Calculated properties

electron-induced dipolar dissociation of gaseous ZrFCl$_{2}$ into Cl⁻ and ZrFCl⁺ | PBE0-D3(BJ)//ωB97X-D3(BJ) (remark: not checked against measurements) | thermochemical threshold energy at 0 K 8.99 eV
gas-phase dissociative ionization e⁻ + CH2FCH=CH2 → allyl⁺ + F + 2 e⁻, parent molecule: 3-fluoropropene, allyl: allyl radical | B2GP-PLYP-D3(BJ)//ωB97X-D3(BJ) (remark: this method's mean absolute error is over its lab check's limit) | thermochemical threshold energy at 0 K 12.06 eV